Computed values

Crystal, Case, Method, Remark, Total energy relative to the ferroelectric orthorhombic phase (Pca21) [meV per formula unit]
monoclinic P21/c ZrO2 co-doped with Sr (6.25%) and W (6.25%) on the cation sublattice, "stress-free, one quasi-random Zr28Sr2W2O64 cell", r2SCAN+rVV10, not checked against measurements, -15.9
antipolar orthorhombic (Pbca) ZrO2 with La on 3.12% of the cation sites and V on 3.12% of the cation sites, "stress-free, one quasi-random Zr30LaVO64 cell", r2SCAN+rVV10, not checked against measurements, -6.6
monoclinic (P21/c) Hf0.75Zr0.25O2 with Ga on 6.25% of the cation sites and compensating vacancies on 1.56% of the O sites, "stress-free, one quasi-random Hf23Zr7Ga2O63 cell", DFT-PBEsol, not checked against measurements, -54.5
tetragonal (P42/nmc) HfO2 with Ca on 3.12% of the cation sites and W on 3.12% of the cation sites, "stress-free, one quasi-random Hf30CaWO64 cell", DFT-PBEsol, the same calculation in r2SCAN+rVV10 missed its lab check, 51.7
"magnesium and tantalum co-doped Hf0.5Zr0.5O2, antipolar orthorhombic phase (Pbca), at 3.12% and 6.25% of cation sites, respectively", "stress-free, one quasi-random Zr15Hf14Ta2MgO64 cell", DFT (LDA), not checked against measurements, -15.7
Ca/Nb co-doped tetragonal ZrO2 (P42/nmc) with 6.25% Ca and 12.5% Nb on the cation sites, "stress-free, one quasi-random Zr26Nb4Ca2O64 cell", DFT-PBEsol, the same calculation in r2SCAN+rVV10 missed its lab check, 17.1
antipolar orthorhombic (Pbca) HfO2 with Sr on 3.12% of the cation sites and Mo on 3.12% of the cation sites, "stress-free, one quasi-random Hf30SrMoO64 cell", DFT (LDA), not checked against measurements, -20.9
"magnesium and tungsten co-doped o-HfO2 (Pbcn), dopant contents 3.12% Mg and 3.12% W of cation sites", "stress-free, one quasi-random Hf30MgWO64 cell", HSE06 on r2SCAN+rVV10 geometries, not checked against measurements, -20.9
"lanthanum and tungsten co-doped Hf0.5Zr0.5O2, antipolar orthorhombic phase (Pbca), at 6.25% and 3.12% of cation sites, respectively", "stress-free, one quasi-random Zr15Hf14La2WO64 cell", DFT-PBEsol, not checked against measurements, -13.3